DFT results

| Formula | System | Functional | Remark | Mo–H bond length [Å] | Shortest Mo–Mo bond length [Å] | Longest Mo–Mo bond [Å] | Minimum Mo–C bond distance to the adsorbed species [Å] | max. Mo-C bond length (substrate-adsorbate) [Å] |
|---|---|---|---|---|---|---|---|---|
| bare (110)-oriented molybdenum surface | surface Mo atom (bonded to H and 10 Mo, and to 2 C of the adsorbate; level with the adsorbate-free surface's top heavy atom) beside the adsorbed product of the step Cu(acac)2 → Cu(acac)* + acac*, at a coverage of 0.89/nm² | r2SCAN+rVV10 | the product may have lower forms | 2.00 | 2.67 | 3.19 | 2.53 | 2.57 |